Computed values

## monoclinic AgInZrTe3 (P2_1/m, No. 11), (010) facet, 10.2 Å film
LDA results
theoretical band gap: 0.0 eV

## hexagonal Ti4GaSiC2 (P-6m2, No. 187), neutral antisite Ti on the Ga sublattice, 32-atom cell
r²SCAN results
N(E) within ~0.4 eV of EF: 0.465 states/eV per atom

## orthorhombic PdAgO3 (Cmmm, No. 65)
HSE06 results
N(E) within ~0.4 eV of EF: 0.290 states/eV per atom

## trigonal Zr3NbAl2C2 (P3m1, No. 156), neutral Al vacancy (next to 6 Al, 3 Nb and 3 Zr), 32-atom cell
mBEEF results
N(E) within ~0.4 eV of EF: 0.453 states/eV per atom